Relaxed structures from a DFT study of an O vacancy near the interface of amorphous Al2O3 on monolayer WSe2

They can include metastable forms and reference structures, such as a clean host or a free molecule. Learned potentials proposed many of the starting structures, and made any amorphous part.

A periodic cell (Al64H8O99Se32W16, charge +2), relaxed in r2SCAN+rVV10:
219
Lattice="13.1978 0 0 0 11.4296 0 0 0 19.3007" pbc="T T T"
Se 0.47 6.398 1.635
Se 3.795 6.384 1.637
Se 2.131 9.267 1.613
Se 5.43 9.285 1.627
Se 8.728 9.287 1.632
Se 12.022 9.281 1.619
Se 0.493 0.695 1.651
Se 3.79 0.719 1.659
Se 7.083 0.73 1.681
Se 10.375 0.719 1.664
Se 2.141 3.546 1.659
Se 5.436 3.55 1.73
Se 8.705 3.557 1.699
Se 12.005 3.583 1.702
Se 7.072 6.395 1.657
Se 10.365 6.419 1.669
W 0.486 2.61 3.325
W 2.13 5.46 3.307
W 8.724 5.469 3.344
W 12.024 5.481 3.336
W 0.473 8.313 3.278
W 3.78 8.301 3.277
W 7.076 8.319 3.291
W 10.383 8.331 3.301
W 2.142 11.169 3.298
W 5.43 11.18 3.324
W 8.73 11.178 3.327
W 12.04 11.175 3.306
W 3.764 2.601 3.366
W 7.088 2.605 3.395
W 10.37 2.617 3.35
W 5.428 5.475 3.358
Se 2.133 9.242 4.929
Se 0.499 0.695 4.953
Se 3.77 0.674 4.999
Se 7.083 0.67 5.014
Se 10.396 0.697 4.983
Se 2.107 3.576 5.004
Se 8.745 3.576 5.04
Se 12.037 3.569 5.004
Se 0.481 6.423 4.972
Se 3.755 6.427 4.981
Se 7.085 6.449 4.993
Se 10.382 6.446 4.991
Se 5.406 9.251 4.951
Se 8.729 9.253 4.951
Se 12.039 9.272 4.96
Se 5.405 3.569 5.077
H 1.516 8.14 7.103
H 1.806 11.21 7.067
H 7.523 8.827 7.394
H 9.463 6.279 7.541
O 12.412 0.707 7.691
O 7.005 9.6 7.668
O 9.786 10.346 7.732
O 1.567 10.615 7.79
O 1.426 2.392 7.904
Al 5.287 3.495 7.908
Al 10.694 0.497 8.035
O 9.425 5.455 8.032
O 6.823 5.971 8.037
O 1.402 7.694 7.957
O 4.303 7.581 8.116
O 9.16 1.202 8.222
O 4.319 2.062 8.266
O 6.951 3.372 8.348
O 12.037 6.112 8.321
O 12.23 9.075 8.301
Al 8.133 10.985 8.347
O 11.651 3.318 8.422
Al 5.41 9.049 8.416
O 6.775 0.682 8.464
Al 13.004 2.293 8.473
O 4.362 10.452 8.598
Al 13.079 10.672 8.578
Al 12.924 7.479 8.667
O 4.449 4.716 8.816
Al 10.947 4.847 8.846
Al 7.905 4.888 8.867
Al 5.442 6.383 8.898
Al 5.132 0.606 8.972
Al 2.666 2.17 9.032
Al 2.793 7.425 9.023
Al 10.648 9.507 9.008
Al 8.077 2.222 9.104
Al 2.536 10.408 9.329
O 9.145 3.647 9.585
O 11.422 11.089 9.631
O 6.15 8.149 9.701
O 9.863 8.242 9.841
O 2.802 0.611 9.95
O 2.343 5.991 9.91
O 0.805 10.202 10.02
O 8.445 10.497 10.074
O 0.019 1.801 10.229
O 2.976 8.801 10.153
O 2.532 3.245 10.441
O 0.125 7.521 10.43
Al 3.553 4.785 10.485
O 10.63 5.496 10.635
O 5.087 6.159 10.635
O 5.141 0.909 10.71
O 7.511 5.053 10.731
O 7.832 1.663 10.751
Al 8.579 8.956 11.044
Al 12.022 0.767 11.124
Al 0.984 6.092 11.126
O 0.104 4.52 11.228
Al 10.73 7.275 11.241
Al 9.195 4.4 11.252
Al 0.011 9.278 11.336
Al 5.792 7.741 11.365
Al 8.711 0.235 11.456
Al 0.966 2.853 11.492
Al 3.534 0.738 11.63
O 10.327 0.948 11.661
Al 6.372 1.593 11.735
O 11.502 8.88 11.718
Al 5.998 4.934 11.77
O 9.093 7.456 11.919
Al 3.016 8.845 11.932
O 6.961 8.944 11.979
Al 11.768 4.751 12.147
O 10.479 3.523 12.191
O 4.189 4.603 12.221
O 12.66 10.874 12.239
O 3.641 10.495 12.348
O 6.372 3.253 12.442
O 9.153 10.078 12.449
O 1.886 1.085 12.509
O 1.974 6.333 12.504
O 4.453 8.04 12.541
O 1.348 8.962 12.501
O 11.693 6.503 12.621
O 7.219 0.309 12.718
O 12.578 1.881 12.656
O 6.375 6.443 12.793
O 4.345 1.75 12.915
O 1.851 3.518 13.038
O 8.739 5.156 13.116
Al 8.117 6.794 13.134
Al 10.903 10.038 13.061
Al 10.673 1.966 13.194
Al 0.365 0.554 13.449
Al 2.79 5.142 13.498
Al 7.452 9.769 13.516
O 8.763 2.288 13.681
O 12.354 4.356 13.803
Al 2.778 1.977 13.912
Al 5.36 2.966 13.94
Al 5.169 7.185 13.933
O 10.815 0.119 14.062
Al 3.999 10.465 14.084
Al 8.318 3.898 14.216
Al 1.219 9.014 14.246
Al 7.792 0.995 14.34
Al 11.829 7.125 14.25
O 7.865 8.065 14.332
Al 0.64 3.68 14.381
O 10.996 8.744 14.39
O 3.97 6.067 14.519
O 5.621 9.969 14.575
O 2.959 9.098 14.746
O 0.56 10.611 14.679
O 6.635 4.23 14.793
O 3.35 0.459 14.914
O 1.068 1.959 14.857
O 3.821 3.232 14.878
O 0.235 7.694 14.91
O 8.041 10.77 14.855
O 6.265 1.712 14.959
O 11.02 2.395 14.973
O 1.668 4.996 15.037
Al 11.357 4.112 15.282
O 11.068 5.956 15.391
O 5.773 7.329 15.639
Al 10.737 0.716 15.733
O 9.33 4.161 15.773
Al 7.621 7.731 16.098
Al 10.626 9.043 16.142
O 8.892 1.25 16.181
O 12.921 3.717 16.195
Al 4.377 6.358 16.224
Al 5.842 10.132 16.369
O 12.356 0.642 16.508
Al 6.662 4.668 16.507
O 9.467 7.779 16.529
Al 0.273 10.658 16.516
Al 3.679 3.456 16.645
Al 9.672 6.001 16.593
Al 3.06 8.91 16.572
O 10.023 10.592 16.647
Al 8.295 10.874 16.603
Al 3.284 0.467 16.68
Al 6.135 1.739 16.734
Al 0.46 1.959 16.662
Al 1.023 4.909 16.684
O 7.785 6.008 16.716
Al 0.249 7.873 16.744
O 4.901 4.789 16.913
O 12.222 9.149 16.876
O 1.404 9.246 16.924
O 7.277 9.266 16.893
Al 8.976 2.813 16.958
O 4.14 10.294 16.951
O 6.65 0.139 17.118
O 1.589 0.531 17.1
O 4.386 1.859 17.142
O 3.382 7.352 17.145
O 7.19 3.111 17.261
O 2.07 3.578 17.277
O 0.378 6.316 17.426
O 10.466 5.387 18.026
O 10.263 2.787 18.111
H 11.347 5.752 18.187
H 10.443 3.739 18.326
O 12.941 2.256 18.387
H 11.946 2.361 18.351
H 0.098 2.959 18.948

A periodic cell (Al64H8O99Se32W16), relaxed in r2SCAN+rVV10:
219
Lattice="13.1978 0 0 0 11.4296 0 0 0 19.3007" pbc="T T T"
Se 5.481 3.502 1.407
Se 0.528 0.63 1.611
Se 3.811 0.695 1.612
Se 7.136 0.701 1.624
Se 10.435 0.669 1.644
Se 2.188 3.485 1.62
Se 3.857 6.34 1.593
Se 7.087 6.348 1.621
Se 0.514 6.356 1.604
Se 2.169 9.208 1.561
Se 8.772 9.235 1.574
Se 12.067 9.22 1.603
Se 5.472 9.256 1.555
Se 8.738 3.504 1.663
Se 12.049 3.572 1.665
Se 10.412 6.389 1.698
W 3.84 8.298 3.226
W 7.104 8.318 3.24
W 5.469 11.133 3.249
W 0.491 2.538 3.281
W 6.963 2.646 3.286
W 10.447 2.582 3.31
W 3.979 2.655 3.264
W 5.459 5.237 3.259
W 2.178 5.418 3.253
W 8.743 5.421 3.304
W 12.087 5.439 3.327
W 0.534 8.259 3.259
W 10.405 8.308 3.291
W 2.149 11.094 3.253
W 8.781 11.098 3.277
W 12.105 11.11 3.278
Se 0.555 0.644 4.924
Se 10.438 0.648 4.901
Se 3.812 0.675 4.902
Se 7.108 0.667 4.921
Se 2.193 3.502 4.91
Se 3.843 6.366 4.892
Se 7.061 6.384 4.91
Se 2.199 9.196 4.915
Se 5.453 9.24 4.91
Se 8.73 9.206 4.941
Se 12.088 9.212 4.944
Se 8.733 3.506 4.956
Se 12.092 3.531 4.99
Se 0.563 6.367 4.952
Se 10.401 6.396 4.958
Se 5.455 3.482 5.135
H 1.496 8.268 7.046
H 1.717 11.354 7.157
Al 10.563 0.476 7.36
H 9.45 6.361 7.497
Al 5.25 3.414 7.656
H 7.482 8.615 7.697
O 9.792 10.294 7.689
O 12.27 0.699 7.755
O 1.381 7.828 7.909
O 7.001 9.432 7.919
O 1.516 10.724 7.864
O 9.119 1.152 7.991
O 1.407 2.327 8
O 4.363 4.805 8.029
O 9.45 5.526 7.974
O 4.272 7.551 8.054
O 6.893 6.166 8.242
O 12.073 6.224 8.231
O 4.33 2.036 8.33
O 6.894 3.408 8.316
O 12.229 9.151 8.289
Al 8.139 10.925 8.325
O 11.766 3.449 8.391
O 6.779 0.635 8.469
Al 12.959 2.267 8.498
Al 12.93 7.585 8.629
Al 5.345 8.926 8.553
Al 11.019 4.951 8.71
Al 5.269 6.125 8.741
O 4.367 10.408 8.674
Al 13.034 10.726 8.698
Al 7.924 4.901 8.778
Al 8.055 2.183 8.904
Al 2.761 7.432 8.923
Al 5.127 0.575 8.994
Al 2.696 2.211 9.084
Al 10.674 9.62 9.053
O 9.196 3.577 9.317
Al 2.53 10.424 9.351
O 2.248 5.968 9.718
O 5.796 7.93 9.908
O 9.963 8.294 9.882
O 11.554 10.957 9.855
O 2.818 0.629 10.006
O 2.955 8.764 10.135
O 0.851 10.178 10.091
O 8.568 10.514 10.052
O 13.181 1.77 10.262
O 0.103 7.493 10.43
O 2.537 3.268 10.546
O 4.937 5.373 10.475
O 7.945 1.685 10.619
O 10.673 5.47 10.565
O 5.174 0.868 10.746
O 7.717 4.955 10.726
Al 3.255 4.909 10.79
Al 9.333 4.21 10.951
Al 0.932 6.007 10.994
Al 8.703 9.012 11.089
Al 12.027 0.702 11.16
Al 10.759 7.266 11.249
O 0.046 4.476 11.261
Al 8.791 0.263 11.42
Al 0.032 9.261 11.386
Al 0.889 2.786 11.548
Al 6.485 1.618 11.585
Al 5.877 7.93 11.579
Al 3.544 0.75 11.671
O 10.36 0.995 11.711
Al 6.186 4.865 11.654
O 11.563 8.818 11.84
O 9.105 7.472 11.905
Al 3.075 8.852 11.901
O 7.022 9.15 11.958
O 2.305 5.757 12.148
O 10.404 3.518 12.165
Al 11.704 4.737 12.168
O 6.381 3.207 12.324
O 12.688 10.843 12.326
O 3.704 10.469 12.374
O 4.387 7.844 12.533
O 1.41 8.79 12.528
O 9.239 10.129 12.46
O 7.274 0.383 12.626
O 1.86 0.985 12.565
O 6.487 6.495 12.557
O 11.686 6.464 12.644
O 12.603 1.894 12.695
O 4.209 1.915 12.881
O 4.614 4.825 13.016
O 1.775 3.415 13.094
Al 10.96 10.017 13.127
Al 10.668 1.965 13.246
Al 8.17 6.861 13.184
Al 0.341 0.523 13.534
O 8.871 5.367 13.555
Al 7.472 9.839 13.566
Al 4.987 6.539 13.73
O 8.75 2.351 13.762
Al 5.265 3.177 13.823
O 12.21 4.301 13.828
Al 2.737 4.954 13.773
Al 2.714 1.958 13.935
O 10.882 0.112 14.107
Al 3.994 10.477 14.135
Al 7.65 1.096 14.235
Al 8.363 3.964 14.348
Al 11.81 7.089 14.287
O 7.899 8.196 14.298
Al 1.249 8.988 14.284
Al 0.469 3.548 14.378
O 10.991 8.708 14.432
O 5.638 10.08 14.595
O 3.53 6.273 14.735
O 0.549 10.558 14.728
O 6.64 4.239 14.784
O 2.955 9.163 14.82
O 8.046 10.937 14.829
O 3.339 0.505 14.916
O 6.159 1.791 14.897
O 0.978 1.879 14.9
O 3.667 3.336 14.888
O 0.242 7.668 14.911
O 11.01 2.37 14.997
O 1.408 4.935 14.994
O 5.841 6.999 15.323
Al 11.278 4.099 15.369
O 11.12 5.96 15.505
Al 10.709 0.706 15.787
O 9.387 4.144 15.909
Al 7.575 7.718 16.013
Al 4.401 6.492 16.248
Al 10.608 9.002 16.172
O 12.829 3.651 16.251
O 8.969 1.268 16.383
Al 5.811 10.213 16.387
Al 6.604 4.731 16.486
O 9.419 7.77 16.52
O 12.326 0.59 16.569
Al 9.629 6.003 16.623
O 9.989 10.544 16.621
Al 0.256 10.617 16.562
Al 8.287 10.947 16.588
Al 3.261 0.552 16.69
Al 6.112 1.804 16.683
Al 0.407 1.916 16.724
Al 3.643 3.517 16.673
Al 0.926 4.845 16.692
O 7.753 6.028 16.713
Al 3.091 9.017 16.651
Al 0.25 7.84 16.758
O 7.207 9.264 16.806
O 4.844 4.855 16.895
O 12.212 9.104 16.9
O 1.405 9.204 16.969
O 4.129 10.433 16.971
O 6.643 0.204 17.087
O 1.571 0.513 17.121
O 4.37 1.933 17.117
Al 8.974 2.837 17.127
O 7.164 3.162 17.24
O 2.016 3.553 17.253
O 3.832 7.659 17.307
O 0.567 6.326 17.439
O 10.293 5.383 18.096
O 10.334 2.815 18.201
O 12.934 2.219 18.436
H 11.938 2.375 18.419
H 10.476 3.768 18.432
H 10.452 5.964 18.849
H 0.138 2.866 19.034

A periodic cell (Al64H8O99Se32W16, charge +2), relaxed in HSE06+D3(BJ):
219
Lattice="13.1978 0 0 0 11.4296 0 0 0 19.3007" pbc="T T T"
Se 0.542 0.524 1.7
Se 3.852 0.535 1.713
Se 7.146 0.541 1.745
Se 10.429 0.54 1.734
Se 2.198 3.368 1.715
Se 0.526 6.218 1.696
Se 3.857 6.212 1.699
Se 7.133 6.218 1.726
Se 10.422 6.238 1.741
Se 2.189 9.085 1.679
Se 5.493 9.101 1.698
Se 8.784 9.103 1.705
Se 12.076 9.099 1.688
Se 5.499 3.369 1.794
Se 8.764 3.375 1.764
Se 12.06 3.403 1.769
W 0.531 8.131 3.33
W 3.84 8.124 3.334
W 2.195 10.995 3.336
W 0.545 2.429 3.371
W 3.815 2.413 3.403
W 7.155 2.414 3.441
W 10.427 2.44 3.403
W 2.191 5.281 3.352
W 5.484 5.301 3.407
W 8.78 5.285 3.399
W 12.085 5.3 3.388
W 7.136 8.139 3.355
W 10.436 8.152 3.36
W 5.488 10.997 3.374
W 8.787 10.991 3.384
W 12.1 10.998 3.356
Se 0.56 0.515 4.987
Se 3.822 0.49 5.025
Se 7.141 0.483 5.049
Se 10.456 0.518 5.017
Se 2.167 3.398 5.03
Se 12.1 3.389 5.037
Se 0.545 6.239 5.006
Se 3.81 6.25 5.016
Se 7.142 6.264 5.035
Se 10.442 6.264 5.025
Se 2.188 9.077 4.96
Se 5.47 9.076 5.001
Se 8.783 9.073 5.009
Se 12.099 9.092 4.996
Se 5.465 3.375 5.077
Se 8.804 3.395 5.078
H 1.375 8.267 7.093
H 1.917 10.954 7.12
H 9.47 6.293 7.481
O 12.405 0.672 7.685
Al 5.294 3.313 7.695
O 9.756 10.321 7.741
H 7.496 8.558 7.793
O 1.401 2.334 7.87
O 1.291 7.677 7.855
O 1.606 10.504 7.91
Al 10.673 0.467 7.978
O 9.399 5.482 7.981
O 6.991 9.364 7.965
O 6.805 6.081 8.116
O 4.235 7.483 8.079
O 9.142 1.194 8.164
O 4.3 1.931 8.209
O 4.302 4.649 8.225
O 6.929 3.386 8.317
O 11.988 6.106 8.319
O 12.208 9.089 8.336
O 6.715 0.555 8.373
Al 12.982 2.27 8.445
O 11.659 3.325 8.404
Al 8.11 10.938 8.368
Al 5.34 8.873 8.569
Al 13.087 10.666 8.617
Al 12.86 7.476 8.661
Al 10.897 4.83 8.82
Al 7.886 4.945 8.836
O 4.35 10.3 8.789
Al 5.321 6.215 8.888
Al 2.683 7.38 8.882
Al 5.114 0.5 8.984
Al 2.633 1.979 8.96
Al 8.153 2.297 9.038
Al 10.636 9.54 9.041
O 9.189 3.71 9.52
Al 2.533 10.276 9.527
O 2.2 5.869 9.64
O 11.406 11.115 9.63
Al 3.401 4.591 9.781
O 5.771 7.827 9.917
O 9.859 8.271 9.862
O 2.797 0.536 9.97
O 0.776 10.186 10.083
O 8.51 10.544 10.084
O 0.016 1.779 10.195
O 2.831 8.556 10.208
O 2.548 3.166 10.314
O 0.117 7.466 10.418
O 4.837 5.377 10.463
O 7.855 1.702 10.646
O 10.626 5.539 10.634
O 5.134 0.984 10.669
O 7.561 5.088 10.67
Al 0.966 5.989 10.978
Al 12.005 0.788 11.104
Al 8.678 9.063 11.116
O 0.089 4.484 11.223
Al 9.196 4.459 11.221
Al 10.74 7.312 11.248
Al 8.723 0.308 11.44
Al 0.001 9.293 11.388
Al 0.949 2.776 11.501
Al 3.554 0.77 11.638
O 10.329 1.023 11.643
Al 6.391 1.68 11.616
Al 5.786 8.026 11.602
Al 6.056 4.945 11.684
O 11.499 8.922 11.706
O 6.989 9.186 11.937
O 9.127 7.554 11.956
Al 2.75 8.061 11.96
Al 11.733 4.787 12.121
O 10.442 3.564 12.156
O 6.363 3.299 12.313
O 2.141 6.357 12.272
O 3.698 10.575 12.296
O 12.643 10.914 12.252
O 1.824 1.194 12.45
O 6.438 6.576 12.546
O 1.305 8.894 12.55
O 9.195 10.193 12.465
O 7.196 0.423 12.622
O 12.578 1.949 12.608
O 11.718 6.544 12.61
O 4.371 7.887 12.616
O 4.232 2.007 12.805
O 1.847 3.623 12.986
O 4.601 4.942 13.056
O 8.736 5.233 13.09
Al 8.119 6.87 13.118
Al 10.93 10.122 13.061
Al 10.659 2.021 13.182
Al 0.333 0.628 13.45
Al 7.386 9.869 13.566
O 8.743 2.365 13.684
Al 2.732 5.185 13.663
Al 5.244 3.265 13.802
O 12.264 4.381 13.772
Al 5.035 6.596 13.796
Al 2.755 2.07 13.864
O 10.857 0.207 14.045
Al 3.967 10.494 13.991
Al 7.631 1.141 14.206
Al 8.349 3.986 14.217
Al 11.842 7.198 14.232
Al 0.548 3.696 14.298
O 7.865 8.181 14.272
Al 1.222 9.126 14.28
O 11.024 8.818 14.358
O 5.617 10.098 14.535
O 6.679 4.367 14.721
O 0.531 10.7 14.671
O 3.333 0.56 14.805
O 0.998 2.018 14.797
O 3.553 6.378 14.763
O 2.925 9.236 14.789
O 8.008 10.976 14.797
O 6.171 1.902 14.855
O 11.008 2.457 14.939
O 3.694 3.362 14.875
O 1.443 5.074 14.943
O 0.238 7.784 14.904
Al 11.303 4.178 15.274
O 11.092 6.044 15.383
O 5.88 7.002 15.407
Al 10.691 0.8 15.716
O 9.375 4.254 15.753
Al 7.605 7.795 16.017
Al 10.621 9.128 16.092
O 12.858 3.756 16.194
O 8.95 1.359 16.295
Al 4.39 6.561 16.289
Al 5.805 10.305 16.312
Al 6.628 4.867 16.412
O 12.308 0.698 16.502
O 9.452 7.883 16.456
Al 0.252 10.74 16.502
Al 8.275 11.032 16.539
Al 3.26 0.639 16.565
Al 6.104 1.904 16.631
Al 0.369 2.013 16.61
Al 3.657 3.606 16.633
Al 0.939 4.977 16.633
Al 9.695 6.124 16.588
Al 3.084 9.111 16.596
O 9.98 10.653 16.567
O 7.84 6.105 16.731
Al 0.234 7.968 16.725
O 7.197 9.351 16.771
O 4.873 4.926 16.888
O 12.209 9.24 16.852
O 1.396 9.324 16.933
O 4.126 10.525 16.908
O 6.636 0.297 17.032
O 1.565 0.647 17.023
Al 8.952 2.947 16.988
O 4.361 2.005 17.08
O 7.159 3.269 17.166
O 2.066 3.777 17.26
O 3.778 7.747 17.301
O 0.408 6.417 17.395
O 10.511 5.589 18.031
H 11.418 5.896 18.118
O 10.226 3.004 18.152
H 10.416 3.953 18.339
O 12.946 2.308 18.38
H 11.972 2.497 18.389
H 0.19 2.949 18.946

A periodic cell (Al64H8O99Se32W16, charge +2), relaxed in HSE06+D3(BJ):
219
Lattice="13.1978 0 0 0 11.4296 0 0 0 19.3007" pbc="T T T"
Se 0.623 0.523 1.694
Se 3.93 0.525 1.685
Se 7.235 0.531 1.72
Se 10.515 0.539 1.73
Se 2.273 3.373 1.69
Se 0.608 6.221 1.693
Se 3.933 6.211 1.672
Se 7.223 6.216 1.706
Se 10.514 6.242 1.744
Se 2.265 9.085 1.663
Se 5.58 9.094 1.675
Se 8.873 9.098 1.696
Se 12.16 9.099 1.686
Se 5.584 3.366 1.755
Se 8.855 3.38 1.752
Se 12.143 3.417 1.771
W 2.279 5.281 3.338
W 0.617 8.134 3.325
W 3.921 8.122 3.308
W 7.219 8.133 3.338
W 2.281 10.992 3.322
W 5.571 10.994 3.347
W 0.631 2.435 3.357
W 3.896 2.41 3.364
W 7.239 2.408 3.409
W 10.51 2.441 3.397
W 5.564 5.299 3.374
W 8.862 5.285 3.389
W 12.174 5.306 3.392
W 10.52 8.154 3.358
W 8.867 10.987 3.373
W 12.183 10.996 3.352
Se 0.648 0.523 4.97
Se 3.912 0.498 5
Se 7.215 0.483 5.027
Se 10.534 0.517 5.008
Se 2.263 3.393 5.013
Se 5.548 3.363 5.018
Se 12.187 3.388 5.031
Se 0.643 6.242 5.005
Se 3.902 6.253 4.994
Se 7.212 6.254 5.02
Se 10.522 6.263 5.023
Se 2.282 9.077 4.952
Se 5.547 9.074 4.973
Se 8.856 9.069 4.999
Se 12.185 9.091 4.995
Se 8.875 3.391 5.061
H 1.524 8.213 7.069
H 1.778 11.259 7.091
Al 5.293 3.446 7.632
H 9.476 6.449 7.568
O 12.415 0.77 7.696
O 9.774 10.324 7.72
O 4.445 4.877 7.795
H 7.459 8.652 7.784
O 1.556 10.682 7.829
Al 10.681 0.484 7.901
O 1.384 7.788 7.928
O 6.973 9.48 7.919
O 1.462 2.496 8.012
O 9.452 5.573 7.951
O 9.14 1.186 8.07
O 4.246 7.597 8.064
O 6.939 3.467 8.233
O 6.899 6.242 8.243
O 4.348 2.111 8.312
O 12.052 6.237 8.254
O 12.234 9.161 8.333
Al 8.119 10.972 8.325
O 6.767 0.704 8.427
O 11.746 3.448 8.365
Al 13.023 2.353 8.48
Al 12.939 7.577 8.644
Al 5.319 8.976 8.562
Al 13.074 10.752 8.617
Al 10.995 4.949 8.714
Al 5.256 6.149 8.672
O 4.359 10.468 8.664
Al 7.93 4.972 8.762
Al 8.06 2.248 8.903
Al 5.122 0.63 8.98
Al 2.762 7.465 8.982
Al 10.648 9.567 9.03
Al 2.725 2.318 9.111
O 9.205 3.64 9.305
Al 2.53 10.484 9.348
O 11.398 11.154 9.615
O 2.328 5.996 9.802
O 9.863 8.296 9.843
O 5.768 7.994 9.909
O 2.799 0.698 9.971
O 2.924 8.846 10.137
O 0.796 10.266 10.059
O 8.494 10.563 10.054
O 13.18 1.83 10.233
O 4.941 5.356 10.374
O 0.153 7.526 10.417
O 7.911 1.76 10.605
O 2.567 3.327 10.601
O 10.646 5.511 10.555
O 5.138 0.943 10.722
O 7.712 5.002 10.681
Al 9.314 4.263 10.95
Al 3.309 4.961 10.986
Al 0.946 6.027 10.993
Al 11.996 0.789 11.105
Al 8.644 9.064 11.074
O 0.031 4.515 11.241
Al 10.69 7.3 11.224
Al 0.022 9.282 11.336
Al 8.741 0.316 11.4
Al 0.882 2.826 11.546
Al 3.506 0.826 11.643
Al 6.45 1.683 11.556
Al 6.185 4.917 11.575
Al 5.833 7.991 11.571
O 10.325 1.037 11.65
O 11.514 8.892 11.691
O 9.062 7.535 11.899
Al 3.041 8.924 11.903
O 6.98 9.198 11.949
O 10.392 3.561 12.142
Al 11.69 4.787 12.14
O 2.229 5.837 12.219
O 12.625 10.892 12.236
O 6.327 3.275 12.281
O 9.198 10.184 12.432
O 3.654 10.546 12.351
O 1.8 1.074 12.516
O 6.428 6.527 12.516
O 4.344 7.896 12.514
O 1.371 8.865 12.5
O 7.228 0.44 12.58
O 12.55 1.935 12.644
O 11.658 6.527 12.598
O 4.155 1.974 12.861
O 4.489 4.871 12.873
Al 10.93 10.081 13.043
O 1.722 3.478 13.104
Al 10.639 2.008 13.2
Al 8.112 6.905 13.151
Al 0.279 0.575 13.474
O 8.803 5.392 13.459
Al 7.435 9.885 13.54
O 8.703 2.397 13.721
Al 4.94 6.571 13.686
Al 5.204 3.233 13.765
O 12.178 4.357 13.805
Al 2.664 5.004 13.8
Al 2.655 2.023 13.903
O 10.852 0.171 14.036
Al 3.945 10.555 14.107
Al 7.588 1.154 14.179
Al 11.78 7.136 14.24
Al 1.202 9.047 14.249
Al 8.303 4.011 14.286
O 7.844 8.241 14.262
O 10.98 8.766 14.34
Al 0.423 3.611 14.383
O 5.581 10.15 14.563
O 6.573 4.315 14.712
O 3.521 6.291 14.718
O 0.491 10.614 14.663
O 6.108 1.863 14.839
O 2.907 9.229 14.771
O 7.988 11.005 14.782
O 3.273 0.576 14.878
O 0.907 1.93 14.868
O 3.621 3.422 14.852
O 0.207 7.715 14.867
O 10.964 2.418 14.959
O 1.348 5 15.01
Al 11.224 4.149 15.322
O 5.818 7.026 15.289
O 11.072 6.012 15.448
Al 10.641 0.741 15.716
O 9.332 4.204 15.85
Al 7.54 7.777 15.977
Al 10.565 9.061 16.074
O 12.784 3.687 16.238
Al 4.383 6.549 16.223
Al 5.759 10.283 16.343
O 8.937 1.314 16.358
Al 6.571 4.805 16.414
O 9.381 7.832 16.434
O 12.244 0.604 16.511
O 9.929 10.586 16.536
Al 0.192 10.652 16.493
Al 8.233 11.004 16.534
Al 3.191 0.624 16.643
Al 6.052 1.869 16.616
Al 3.608 3.607 16.641
Al 9.605 6.075 16.584
Al 3.043 9.081 16.593
Al 0.279 1.92 16.658
Al 0.867 4.906 16.701
O 7.736 6.083 16.694
Al 0.188 7.892 16.7
O 12.159 9.159 16.828
O 7.154 9.329 16.762
O 4.83 4.921 16.875
O 1.351 9.248 16.908
O 4.069 10.505 16.924
O 6.592 0.275 17.038
O 1.495 0.573 17.074
O 4.31 2.001 17.069
Al 8.916 2.893 17.057
O 7.11 3.222 17.168
O 2.028 3.729 17.3
O 3.779 7.723 17.252
O 0.374 6.372 17.423
O 10.346 5.552 18.074
O 10.203 2.958 18.21
H 11.204 5.934 18.266
O 12.825 2.216 18.4
H 11.849 2.431 18.398
H 10.361 3.914 18.392
H 0.063 2.821 19.009
